Simulation summary

Compound, Symmetry, Case, observed, Functional, Result
tetragonal CdF4Sr, P4/mmm, -, -, PET-MAD-S 1.6 (machine-learned potential), lowest optical phonon frequency at Γ (imaginary shown as negative) 114.1 1/cm
K2TaNbO6, P4mm, "+2% biaxial strain in the (001) plane, other dimensions held", unstrained KTa0.5Nb0.5O3 (alloy): band gap = 3.6 eV, HSE06@PBE, computed bandgap energy 3.36 eV
rhombohedral MgSe2Zn, R3m, -, -, DFT-PBE, directionally averaged hole effective mass (harmonic mean) 0.316 m_0; G_Hill 17.78 GPa; VRH-averaged elastic modulus E 48.03 GPa; elastic modulus C11 86.47 GPa; elastic modulus C12 42.88 GPa
Cd3In2GeO8, Cm, -0.5% biaxial strain in the (001) plane, -, DFT-PBEsol, lattice constant a 18.00 Å; lattice constant b 3.355 Å; c-axis lattice parameter 6.277 Å; density 6.767 g/cm^3; average nearest-neighbor distance 2.036 Å; minimum distance from O to its nearest neighbors 1.790 Å